Computed values

LaCrUO6 in P-31c by r²SCAN+U -> hole mass (in the ab plane) 3.6 m_e